DFT results

r2SCAN+rVV10 run on zero-bias junction of FE Hf0.5Zr0.5O2(001) (Pca2_1) with O-terminated RuO2(100) on both sides, 8 cation planes thick, ordered alloy, rutile RuO2 strained to fit the film, abrupt single-domain model, polarization counted from cubic fluorite, with 1 O added for each outermost cation at its top interface, polarized away from the top interface (remark: not checked against measurements; sensitive to spin) finished: out-of-plane electric field in the film (negative if it opposes the polarization) = -10.4 MV/cm
TASK on r2SCAN+rVV10 geometries run on orthorhombic (Pca2_1) Hf0.5Zr0.5O2(001) ferroelectric capacitor with Mo(110) electrodes at zero bias, 8 cation planes thick, ordered alloy, bcc Mo strained to fit the film, abrupt single-domain model, polarization counted from cubic fluorite (remark: not checked against measurements) finished: out-of-plane electric field in the film (negative if it opposes the polarization) = -0.5 MV/cm
TASK on r2SCAN+rVV10 geometries run on zero-bias junction of FE Hf0.5Zr0.5O2(001) (Pca2_1) with Ti-terminated TiN(111) on both sides, 8 cation planes thick, ordered alloy, rock-salt TiN strained to fit the film, abrupt single-domain model, polarization counted from cubic fluorite, with 1/2 F added for each outermost cation at its top interface, polarized away from the top interface (remark: not checked against measurements) finished: out-of-plane electric field in the film (negative if it opposes the polarization) = -2.0 MV/cm
r2SCAN+rVV10 run on orthorhombic (Pca2_1) ZrO2(001) ferroelectric capacitor with Hf(0001) electrodes at zero bias, 8 cation planes thick, hcp Hf strained to fit the film, abrupt single-domain model, polarization counted from cubic fluorite (remark: not checked against measurements) finished: out-of-plane electric field in the film (negative if it opposes the polarization) = -0.8 MV/cm
PBEsol in Quantum ESPRESSO on r2SCAN+rVV10 geometries run on a shorted capacitor of polar (Pca21) HfO2 (001) between Pt(111) electrodes, 8 cation planes thick, fcc Pt strained to fit the film, abrupt single-domain model, polarization counted from cubic fluorite (remark: not checked against measurements; the electrode is strained by up to 6.2%; an electrode reconstructed) finished: out-of-plane electric field in the film (negative if it opposes the polarization) = 3.1 MV/cm
RPBE on r2SCAN+rVV10 geometries run on slab of hexagonal wurtzite Ga0.67Sc0.33N(0001) in contact on both sides with the W-terminated surface of short-circuited WN(0001) electrodes, 8 cation planes thick, ordered alloy with zigzag chains of the rarer cation, NiAs-type WN strained to fit the film, single domain (remark: not checked against measurements; an interface reacted) finished: out-of-plane electric field in the film (negative if it opposes the polarization) = 0.0 MV/cm
RPBE on r2SCAN+rVV10 geometries run on a shorted capacitor of wurtzite Al0.86B0.14N (0001) between Ti-ended TiN(111) electrodes, 8 cation planes thick, ordered alloy with zigzag chains of the rarer cation, rock-salt TiN strained to fit the film, single domain (remark: not checked against measurements; an interface reacted) finished: out-of-plane electric field in the film (negative if it opposes the polarization) = 2.5 MV/cm
PBEsol on r2SCAN+rVV10 geometries run on Pca2_1 Hf0.5Zr0.5O2(001) ferroelectric capacitor with Cu(001) electrodes under short-circuit boundary conditions, 8 cation planes thick, ordered alloy, fcc Cu strained to fit the film, abrupt single-domain model, polarization counted from cubic fluorite (remark: not checked against measurements) finished: out-of-plane electric field in the film (negative if it opposes the polarization) = 1.9 MV/cm
r2SCAN+rVV10 run on a shorted capacitor of polar (Pca21) HfO2 (111) between Ru(0001) electrodes, 6 cation planes thick, hcp Ru strained to fit the film, abrupt single-domain model, polarization counted from cubic fluorite, with 1 O removed for each outermost cation at its top interface, polarized away from the top interface (remark: not checked against measurements) finished: out-of-plane electric field in the film (negative if it opposes the polarization) = 3.0 MV/cm
TASK on r2SCAN+rVV10 geometries run on shorted capacitor of monoclinic (P21/c) Hf0.5Zr0.5O2 (001) between RuAl(110) electrodes, 8 cation planes thick, ordered alloy, clamped to the polar phase's lattice, twofold axis a along the polar phase's long axis, CsCl-type RuAl strained to fit the film, abrupt single-domain model (remark: not checked against measurements) finished: out-of-plane electric field in the film (magnitude) = 0.0 MV/cm
r2SCAN+rVV10 run on zero-bias junction of FE Hf0.5Zr0.5O2(001) (Pca2_1) with Ta-terminated TaN(111) on both sides, 8 cation planes thick, ordered alloy, rock-salt TaN strained to fit the film, abrupt single-domain model, polarization counted from cubic fluorite, with 1/2 N added for each outermost cation at its top interface, polarized away from the top interface (remark: not checked against measurements; an electrode reconstructed) finished: out-of-plane electric field in the film (negative if it opposes the polarization) = 4.5 MV/cm
r2SCAN+rVV10 run on Pca2_1 Hf0.5Zr0.5O2(111) ferroelectric capacitor with Ir(111) electrodes under short-circuit boundary conditions, 6 cation planes thick, ordered alloy, fcc Ir strained to fit the film, abrupt single-domain model, polarization counted from cubic fluorite, with 1 O removed for each outermost cation at its top interface, polarized toward the top interface (remark: not checked against measurements) finished: out-of-plane electric field in the film (negative if it opposes the polarization) = -4.4 MV/cm
TASK on r2SCAN+rVV10 geometries run on orthorhombic (Pca2_1) HfO2(001) ferroelectric capacitor with Hf(0001) electrodes at zero bias, 8 cation planes thick, hcp Hf strained to fit the film, abrupt single-domain model, polarization counted from cubic fluorite (remark: not checked against measurements; the electrode is strained by up to 5.6%) finished: out-of-plane electric field in the film (negative if it opposes the polarization) = 3.6 MV/cm
RPBE on r2SCAN+rVV10 geometries run on w-Al0.86Sc0.14N(0001) capacitor (Ir(111) electrodes, shorted, V = 0), 8 cation planes thick, ordered alloy with zigzag chains of the rarer cation, fcc Ir strained to fit the film, abrupt single-domain model (remark: not checked against measurements) finished: out-of-plane electric field in the film (negative if it opposes the polarization) = 1.7 MV/cm
PBEsol on r2SCAN+rVV10 geometries run on orthorhombic (Pca2_1) Hf0.5Zr0.5O2(001) ferroelectric capacitor with W(110) electrodes at zero bias, 8 cation planes thick, ordered alloy, at +1% biaxial strain, bcc W strained to fit the film, abrupt single-domain model, polarization counted from cubic fluorite (remark: not checked against measurements) finished: out-of-plane electric field in the film (negative if it opposes the polarization) = 2.8 MV/cm
LDA on r2SCAN+rVV10 geometries run on a shorted capacitor of polar (Pca21) Hf0.5Zr0.5O2 (111) between Ru(0001) electrodes, 6 cation planes thick, ordered alloy, hcp Ru strained to fit the film, single domain, polarization counted from cubic fluorite, with Ga in place of all the outermost cations and 1/2 O removed for each outermost cation at its top interface, polarized away from the top interface (remark: not checked against measurements) finished: out-of-plane electric field in the film (negative if it opposes the polarization) = -1.3 MV/cm